amorphous Ta2O5, reaction Ta-O + H2O → Ta-OH + H-O of one molecule with one Ta-O bond, at one 2.07 Å bond picked as typical, with the attacked Ta bonded to 6 O, and the leaving O to 3 Ta at angles of 106° and 106° to the bond, at the transition state; r2SCAN+rVV10 (remark: a learned potential made the glass; other bonds change too; the attacked bond doesn't fully break); attacked-Ta Bader charge 2.94 e; QTAIM charge of the leaving O atom -1.29 e; partial charge (Bader) on the molecule's O -1.30 e; AIM charge on the hydrogen atom being transferred 0.64 e
Ta3N5 (amorphous), reaction Ta-N + H2O → Ta-OH + H-N of one molecule with one Ta-N bond, at one 2.06 Å bond picked for a low transition state, with the attacked Ta bonded to 6 N, and the leaving N to 3 Ta at angles of 103° and 119° to the bond, before the molecule comes; r2SCAN+rVV10 (remark: a learned potential made the glass); attacked-Ta Bader charge 2.61 e; QTAIM charge of the leaving N atom -1.53 e